DFT results

wurtzite AlN(0001) slab between two RhAl(110) contacts held at equal potential, 8 cation planes thick, CsCl-type RhAl strained to fit the film, abrupt single-domain model, polarized from bottom to top, with one N vacancy in the outermost layer at the top interface, one per 83 Å², neutral cell, planes counted from the interface that the polarization points away from
functional: r2SCAN+rVV10
remark: not checked against measurements; the electrode is strained by up to 6.4%
defect-induced band shift in cation layer 7 with respect to the Fermi level: -0.12 eV
defect-induced band shift in cation layer 8 with respect to the Fermi level: -0.17 eV

a shorted capacitor of polar (Pca21) Hf0.5Zr0.5O2 (001) between CoAl(110) electrodes, 8 cation planes thick, ordered alloy, CsCl-type CoAl strained to fit the film, abrupt single-domain model, polarization counted from cubic fluorite, polarized from bottom to top, with one O vacancy in the outermost layer at the top interface, one per 79 Å², neutral cell, planes counted from the interface that the polarization points away from
functional: r2SCAN+rVV10
remark: not checked against measurements; the electrode is strained by up to 6.9%; the defect may be spread over several sites
defect-induced band shift in cation layer 7 with respect to the Fermi level: -0.32 eV
defect-induced band shift in cation layer 8 with respect to the Fermi level: -0.11 eV